[PBE] InAu (space group No. 156): mean density of states in a window of roughly ±0.4 eV centred on EF = 0.344 states/eV per atom